AlBNAs in R3m by DFT-PBEsol → formation enthalpy -0.61 eV atom⁻¹
CdCoO2 in R3m by DFT-PBEsol (remark: not the ground state; doubtful: it includes the strain energy of another functional's geometry) → formation enthalpy -0.71 eV atom⁻¹
Cs2PtI3F3 in Fmm2 by DFT-PBEsol → formation enthalpy -1.53 eV atom⁻¹
SnMgS2 in P-6m2 by rev-vdW-DF2 → formation enthalpy -0.81 eV atom⁻¹
BiVSe4 in Cmcm by PET-OMat-S (machine-learned potential) → formation enthalpy -0.35 eV atom⁻¹
ordered AlP0.875As0.125 in Cm by MS2 (remark: doubtful: it includes the strain energy of another functional's geometry) → formation enthalpy -0.75 eV atom⁻¹
TiSiC2 in P63mc by DFT-PBEsol (remark: doubtful: it includes the strain energy of another functional's geometry) → formation enthalpy -0.07 eV atom⁻¹
CaAl2HfO6 in P4/mmm by DFT-PBEsol → formation enthalpy -3.05 eV atom⁻¹
CsNaVO3 in Cmcm by PBE+U → formation enthalpy -2.26 eV atom⁻¹
Si2TaGeO8 in Pmm2 by DFT-PBEsol → formation enthalpy -2.23 eV atom⁻¹
cubic perovskite lead metastannate in Pm-3m, optimization started from an orthorhombic Pmmm cell by DFT-PBE → formation enthalpy -1.32 eV atom⁻¹
Nb2CN in Imma by DFT (LDA) (remark: doubtful: it includes the strain energy of another functional's geometry) → formation enthalpy -1.14 eV atom⁻¹
LiFeNbO4 in Imma by DFT-r2SCAN (remark: doubtful: it includes the strain energy of another functional's geometry) → formation enthalpy -2.22 eV atom⁻¹
ZrTiS3Se in P3m1 by rev-vdW-DF2 → formation enthalpy -1.47 eV atom⁻¹
InAlSeTe2 in R3m by rVV10 → formation enthalpy -0.33 eV atom⁻¹
TaNbO5 in Pm by MACE-MPA-0 (machine-learned potential) (remark: doubtful) → formation enthalpy -2.88 eV atom⁻¹
Cu2GeSnO4 in P4mm by rev-vdW-DF2 → formation enthalpy -0.94 eV atom⁻¹
AgCuBr2 in R-3m by DFT-PBEsol → formation enthalpy -0.27 eV atom⁻¹
ordered Al0.5Ga0.5N in P3m1 by DFT (LDA) (remark: doubtful: it includes the strain energy of another functional's geometry) → formation enthalpy -1.19 eV atom⁻¹
TaPtS4 in P2/m by DFT (LDA) (remark: doubtful: it includes the strain energy of another functional's geometry) → formation enthalpy -0.71 eV atom⁻¹
BaCdAsF in P4/nmm by PET-MAD-S 1.6 (machine-learned potential) → formation enthalpy -2.11 eV atom⁻¹
HfW2Si6 in C2/m by TPSS (remark: doubtful: it includes the strain energy of another functional's geometry) → formation enthalpy -0.40 eV atom⁻¹
ordered In0.2Ga0.8As in I-4m2 by PET-OMAD-S+D3(BJ) (machine-learned potential) → formation enthalpy -0.23 eV atom⁻¹
NaHHf2O5 in Cm by SCAN (remark: doubtful: it includes the strain energy of another functional's geometry) → formation enthalpy -2.95 eV atom⁻¹
ordered Ge0.25Si0.75O2 in P321, P321-type order, 12% pairs of dissimilar atoms by r2SCAN+D3(BJ) (remark: doubtful: it includes the strain energy of another functional's geometry) → formation enthalpy -2.71 eV atom⁻¹
CsNaBeF4 in P63 by DFT-r2SCAN → formation enthalpy -3.27 eV atom⁻¹
ZrCoP in F-43m by PET-OMat-S (machine-learned potential) → formation enthalpy -1.00 eV atom⁻¹
Hf3Ge3N8 in R3 by DFT (LDA) (remark: doubtful: it includes the strain energy of another functional's geometry) → formation enthalpy -0.91 eV atom⁻¹
WCoSi in Amm2 by SevenNet-l3i5 (machine-learned potential) → formation enthalpy -0.34 eV atom⁻¹
ordered Zr0.25Ti0.75Si in Pmm2 by revPBE (remark: doubtful: it includes the strain energy of another functional's geometry) → formation enthalpy -0.48 eV atom⁻¹
TlW6O18 in P6mm by DFT-PBEsol → formation enthalpy -2.16 eV atom⁻¹
GeSi2O6 in C2 by DFT-PBEsol (remark: doubtful: it includes the strain energy of another functional's geometry) → formation enthalpy -2.48 eV atom⁻¹